compound	space group	case	functional	remark	formation energy from the elements [eV per atom]
Pd2AuCu2	Cmcm	-	rVV10	doubtful: it includes the strain energy of another functional's geometry	-0.09
MgCuP	P4/nmm	-	PET-MAD-S 1.6 (machine-learned potential)	-	-0.50
ScTa3Nb5	Imm2	-	DFT-LDA	doubtful: it includes the strain energy of another functional's geometry	0.10
HfTi2V2N5	I4/mmm	-	WC	doubtful: it includes the strain energy of another functional's geometry	-1.82
RbKZnGe	Amm2	-	HSE06 hybrid DFT	-	-0.12
Pd3PtCu4	Im-3m	-	N12	doubtful: it includes the strain energy of another functional's geometry	-0.15
Sr2Rh3AgSb4	P-4m2	-	r2SCAN meta-GGA	-	-0.69
TiSTe	P2/m	-	DFT-LDA	doubtful: it includes the strain energy of another functional's geometry	-1.07
La3Al2	P4/mbm	-	r2SCAN+D3(BJ)+SOC	-	-0.29
Sr3Pd4Bi2Sb2	P-3m1	-	SevenNet-l3i5 (machine-learned potential)	-	-0.71
Sb2SSe2	R-3m	sheet, 1 layer	rev-vdW-DF2	-	-0.25
Ti4TaAl5	P4/mmm	-	AM05	doubtful: it includes the strain energy of another functional's geometry	-0.37
ScBiTe3	R3m	-	r2SCAN+D3(BJ)	-	-0.84
Hf2Rh2Au	P4/mbm	-	optB88-vdW	doubtful: it includes the strain energy of another functional's geometry	-0.76
Ca2MgCu4	I4/mcm	-	PET-OMAD-S (machine-learned potential)	-	-0.03
Ag3AsSe4	Pmn21	-	DFT (PBEsol)	-	-0.03